r²SCAN + Boltzmann transport predicts that fcc Cu(111) with 7.9 F atoms per nm², deposited at random and annealed (mean of 2 samples, 89 Å² surface cell) (remark: this method missed its lab check) has a 1 - p (0 for a specular surface) of 0.572 and a Δρ·d per surface, thick-film limit of 6.67 μΩ cm nm. PBEsol + Boltzmann transport gives face-centred cubic copper (111) with a thin melt-quenched AlN cap layer (layer areal density 43 atoms/nm², average of 2 samples, 89 Å² in-plane cell) (remark: the same calculation in r2SCAN missed its lab check; a learned potential made the layer; a lower electronic state was found but not used) a 1 - p (0 for a specular surface) of 0.599 and a Δρ·d per surface, thick-film limit of 6.92 μΩ cm nm.